Computed values

Q: What does hybrid DFT (HSE06) give for the complex formed by Mg substituting for Ga and Cl substituting for O in β-Ga₂O₃ (C2/m, No. 12) (charge +1, spin 1/2, on the O site with 3 Ga at a mean 1.91 Å and the Ga site with 6 O at a mean 2.00 Å, about C1 symmetry, nucleus: O with 3 Ga at 1.85 to 1.93 Å, 2.74 Å from the atom with the most spin)?
A: The net p-electron spin within the atom's projector augmented-wave sphere is 0.029 electrons.

Task: estimate the hybrid DFT (HSE06) result for Ir substituting for Zr in monoclinic ZrO₂ (P2₁/c, No. 14) (charge 0, spin 1/2, about C1 symmetry, nucleus: O with 1 Ir at 2.07 Å and 3 Zr at 2.19 to 2.32 Å, 2.07 Å from the atom with the most spin).
Answer: net p-electron spin within the atom's projector augmented-wave sphere 0.032 electrons

Task: estimate the hybrid DFT (HSE06) result for the complex formed by Mg substituting for B and a B antisite on the N site in h-BN (P6₃/mmc, No. 194) (at the measured lattice, charge +2, spin 1/2, about Cs symmetry, nucleus: N with 4 B at 1.53 to 1.62 Å, 1.62 Å from the atom with the most spin).
Answer: net p-electron spin within the atom's projector augmented-wave sphere 0.010 electrons

Task: estimate the hybrid DFT (HSE06) result for Au on Al's site in alpha-Al2O3 (R-3c) (charge -1, spin 1/2, about C1 symmetry, nucleus: O with 3 Al at 1.78 to 1.90 Å and 1 Au at 2.42 Å, 2.42 Å from the atom with the most spin).
Answer: net p-electron spin within the atom's projector augmented-wave sphere -0.005 electrons

Task: estimate the hybrid DFT (HSE06) result for the complex formed by Si substituting for Hf and Sc substituting for Hf in monoclinic HfO₂ (P2₁/c, No. 14) (charge -2, spin 1/2, about C1 symmetry, nucleus: O with 3 Hf at 2.06 to 2.15 Å, 2.78 Å from the atom with the most spin).
Answer: net p-electron spin within the atom's projector augmented-wave sphere 0.011 electrons

Q: What does hybrid DFT (HSE06) give for Zr substituting for Al in 2H-AlN (charge 0, spin 1/2, about Cs symmetry, nucleus: N with 3 Al at 1.87 Å and 1 Zr at 2.22 Å, 2.22 Å from the atom with the most spin)?
A: The net p-electron spin within the atom's projector augmented-wave sphere is 0.005 electrons.

Q: What does hybrid DFT (HSE06) give for the complex formed by a Si antisite on the N site and O substituting for N in β-Si₃N₄ (charge -1, spin 1/2, on the N site with 3 Si at a mean 1.74 Å and the N site with 3 Si at a mean 1.74 Å, about C1 symmetry, nucleus: O with 2 Si at 1.59 to 1.66 Å, part of the defect, 2.54 Å from the atom with the most spin)?
A: The net p-electron spin within the atom's projector augmented-wave sphere is 0.034 electrons.

Task: estimate the hybrid DFT (HSE06) result for the complex formed by Si substituting for Hf and Ga substituting for Hf in ordered Hf₀.₅Zr₀.₅O₂ (Pc, No. 7) (polar orthorhombic phase, Hf and Zr in alternate (001) planes, charge 0, spin 1/2, about C1 symmetry, nucleus: O with 1 Si at 1.91 Å, 1 Hf at 2.10 Å, 1 O at 2.17 Å and 1 Zr at 2.23 Å, 2.17 Å from the atom with the most spin) (remark: a lower, rearranged state exists).
Answer: net p-electron spin within the atom's projector augmented-wave sphere 0.233 electrons

Q: What does hybrid DFT (HSE06) give for the complex formed by Sc substituting for Ga and Li substituting for Ga in wurtzite GaN (charge 0, spin 1, about Cs symmetry, nucleus: N with 2 Ga at 1.89 Å, 1 Li at 1.94 Å and 1 Sc at 2.02 Å, 3.29 Å from the atom with the most spin)?
A: The net p-electron spin within the atom's projector augmented-wave sphere is 0.072 electrons.

Q: What does hybrid DFT (HSE06) give for Hf on Y's site next to a vacancy of O in cubic Y2O3 (Ia-3) (charge 0, spin 1/2, on the Y site with 6 O at a mean 2.28 Å, about C1 symmetry, nucleus: O with 4 Y at 2.24 to 2.31 Å, 4.46 Å from the atom with the most spin)?
A: The net p-electron spin within the atom's projector augmented-wave sphere is 0.007 electrons.